Simulation summary

According to r²SCAN, alpha-Ti₂O₃ has a lattice constant a of 5.094 Å, a c of 13.77 Å, a crystal density of 4.628 g/cc, an average nearest-neighbor distance ⟨d_NN⟩ of 2.013 Å and a shortest interatomic distance of 2.013 Å. As measured, it has a = 5.149, c = 13.642 Å (corundum, 298 K) and a density of 4.486 g/cm³ (298 K).
According to GGA-PBEsol, a thin film exposing the (101) face of Sc₃PdGa₂ (about 9 Å thick ({310} on the underlying cubic axes)) has a lattice constant a of 3.318 Å, a b-axis lattice constant of 10.31 Å, an average nearest-neighbor distance ⟨d_NN⟩ of 2.742 Å and a thickness d from the bottommost to the topmost atom of 8.280 Å.
At the r²SCAN level, Li(Ga) in Ca₃Mg₂Ga [C2/m, no. 12] (1 in 6) shows a lattice constant a of 5.416 Å, a b-axis lattice constant of 16.31 Å, a c of 7.855 Å, an average distance from the dopant site to its 14 nearest neighbors of 3.571 Å and a change in average atomic volume of 1.450 %.
At the r²SCAN level, Ir(Pb) in B1 PbS (3.7% Ir) shows a lattice constant a of 5.943 Å, an average distance from the dopant site to its 6 nearest neighbors of 2.457 Å and a change in average atomic volume of -1.581 %.
At the r²SCAN level, In₂Al₄N₃P₃ [P3m1, no. 156] shows a lattice constant a of 3.628 Å and a c of 17.82 Å.
At the r²SCAN level, Mg7ZnO8 [Pmmm] shows a lattice constant a of 2.975 Å, a b-axis lattice constant of 5.947 Å and a c of 8.409 Å.
According to r²SCAN, Sc(Ta) in alpha-Ta₂C (1 in 18) has a lattice constant a of 3.116 Å, a c of 4.958 Å, an average distance from the dopant site to its 3 nearest neighbors of 2.262 Å and a change in average atomic volume of 0.694 %.
At the r²SCAN level, Sc₃Se [Pnma, no. 62] shows a lattice constant a of 6.588 Å, a b-axis lattice constant of 8.769 Å and a c of 6.036 Å.
According to HSE, Sn(Sb) in ordered AlP₀.₅Sb₀.₅ [I4̄2d, no. 122] (1 in 16) has a lattice constant a of 5.837 Å, a c of 11.51 Å, an average distance from the dopant site to its 4 nearest neighbors of 2.666 Å and a change in average atomic volume of 0.111 %.
At the r²SCAN level, Si(Al) in aluminate sodalite Cd₄Al₆O₁₂Te (1 in 12) shows a lattice constant a of 8.992 Å, an average distance from the dopant site to its 4 nearest neighbors of 1.634 Å and a change in average atomic volume of 0.499 %.
According to r²SCAN, Ge substituting for Al (site 1 of 2) in Sc4Al3N7 [C2/m] (1 in 9) has a lattice constant a of 13.51 Å, a b-axis lattice constant of 3.030 Å, a c of 7.504 Å, an average distance from the dopant site to its 6 nearest neighbors of 2.082 Å and a change in average atomic volume of 0.198 %.
According to GGA-PBEsol, Zr(Tm) in TmIr₂ [Fd3̄m, no. 227] (1 in 8) has a lattice constant a of 7.444 Å, an average distance from the dopant site to its 16 nearest neighbors of 3.093 Å and a change in average atomic volume of -0.582 %.
According to r²SCAN, LaPSe [Pnma, no. 62] has a lattice constant a of 7.652 Å, a b-axis lattice constant of 3.907 Å, a c of 9.786 Å, a crystal density of 5.650 g/cc, an average nearest-neighbor distance ⟨d_NN⟩ of 2.826 Å and a shortest interatomic distance of 2.394 Å.
At the r²SCAN level, ordered In₀.₅Ga₀.₅P₀.₇₅As₀.₂₅ [P3m1, no. 156] shows a lattice constant a of 4.038 Å and a c of 26.74 Å.
At the r²SCAN level, Mg(Ag) (site 2 of 4) in Ag₄Cu₅ [P3m1, no. 156] (25% Mg) shows a lattice constant a of 2.784 Å, a c of 19.28 Å, an average distance from the dopant site to its 12 nearest neighbors of 2.840 Å and a change in average atomic volume of 1.058 %.
At the r²SCAN level, Si(Ga) (next to 6 Co and 2 Fe) in FeCo₅Ga₆ [C2/m, no. 12] (1 in 12) shows a lattice constant a of 6.950 Å, a b-axis lattice constant of 12.02 Å, a c of 4.005 Å, an average distance from the dopant site to its 8 nearest neighbors of 2.397 Å and a change in average atomic volume of -0.942 %.
At the GGA-PBEsol level, Ta substituting for La in tetragonal LaVO4 [I41/amd] (1 in 6) shows a lattice constant a of 7.388 Å, a c of 6.389 Å, an average distance from the dopant site to its 8 nearest neighbors of 2.226 Å and a change in average atomic volume of -2.712 %.
According to r²SCAN, Al(Sn) in Pb₄SnSe₅ [R3̄m, no. 166] (1 in 4) has a lattice constant a of 4.333 Å, a c of 53.00 Å, an average distance from the dopant site to its 6 nearest neighbors of 2.663 Å and a change in average atomic volume of -1.051 %.
According to r²SCAN, LaCoZn [P6̄2m, no. 189] has a lattice constant a of 7.121 Å, a c of 3.906 Å, a crystal density of 7.646 g/cc, an average nearest-neighbor distance ⟨d_NN⟩ of 2.714 Å and a shortest interatomic distance of 2.516 Å.
According to r²SCAN, Ti₅VN₃ [Cmmm, no. 65] has a lattice constant a of 6.984 Å, a b-axis lattice constant of 20.57 Å and a c of 2.997 Å.
According to r²SCAN, Ga(Sn) in Al₂SnO₅ [Cmcm, no. 63] (1 in 6) has a lattice constant a of 3.607 Å, a b-axis lattice constant of 9.570 Å, a c of 10.04 Å, an average distance from the dopant site to its 6 nearest neighbors of 2.070 Å and a change in average atomic volume of -1.042 %.
At the r²SCAN level, LaAuBi [P6₃/mmc, no. 194] shows a lattice constant a of 4.787 Å and a c of 17.32 Å.
At the r²SCAN level, Cu substituting for Al in NbRu2Al [Fm-3m] (1 in 8) shows a lattice constant a of 6.146 Å, an average distance from the dopant site to its 8 nearest neighbors of 2.691 Å and a change in average atomic volume of -0.380 %.
According to r²SCAN, S(O) (site 4 of 9) in YZr₄O₉ [P1, no. 1] (11.1% S) has a lattice constant a of 5.482 Å, a b-axis lattice constant of 6.059 Å, a c of 6.245 Å, an average distance from the dopant site to its 9 nearest neighbors of 2.796 Å and a change in average atomic volume of 8.481 %.
At the r²SCAN level, Au(Pd) in PdCu₄ [C2/m, no. 12] (1 in 6) shows a lattice constant a of 8.166 Å, a b-axis lattice constant of 3.674 Å, a c of 5.777 Å, an average distance from the dopant site to its 12 nearest neighbors of 2.623 Å and a change in average atomic volume of 0.769 %.
According to r²SCAN, TlSe-type TlS has a lattice constant a of 7.874 Å, a c of 6.898 Å, a crystal density of 7.343 g/cc, an average nearest-neighbor distance ⟨d_NN⟩ of 2.778 Å and an average distance from Tl to its 4 nearest neighbors of 2.982 Å. Experimentally, it has a = 7.77, c = 6.79 Å (TlSe type, normal conditions) and a density of 7.61 g/cm³ (tetragonal).
According to HSE, ordered Li₅GaSe₀.₂₅S₃.₇₅ [Cm, no. 8] has a lattice constant a of 12.53 Å, a b-axis lattice constant of 15.65 Å and a c of 9.246 Å.
At the r²SCAN level, Al substituting for Ga in BaPd3Ga4 [P4/mmm] (1 in 16) shows a lattice constant a of 4.381 Å, a c of 8.323 Å, an average distance from the dopant site to its 9 nearest neighbors of 2.801 Å and a change in average atomic volume of -0.065 %.
At the r²SCAN level, YZrAs [I4/mmm] shows a lattice constant a of 4.079 Å and a c of 15.96 Å.
At the r²SCAN level, Sn2Ge3C [Imm2] shows a lattice constant a of 3.931 Å, a b-axis lattice constant of 11.90 Å, a c of 5.685 Å, a crystal density of 5.836 g/cc, an average nearest-neighbor distance ⟨d_NN⟩ of 2.236 Å and a shortest interatomic distance of 1.989 Å.
According to r²SCAN, Ag(Cu) in Co₂PtCu₂ [C2/m, no. 12] (1 in 14) (remark: doubtful: the cells may differ in a second way, such as a distortion that only some of them made, so their differences needn't come from the stated change) has a lattice constant a of 4.408 Å, a b-axis lattice constant of 13.15 Å, a c of 2.682 Å, an average distance from the dopant site to its 12 nearest neighbors of 2.697 Å and a change in average atomic volume of 1.616 %.
At the r²SCAN level, Sr(Rb) in Rb₂TeO₂F₄ [I4/m, no. 87] (1 in 8) shows a lattice constant a of 5.925 Å, a c of 9.623 Å, an average distance from the dopant site to its 8 nearest neighbors of 2.694 Å and a change in average atomic volume of -2.066 %.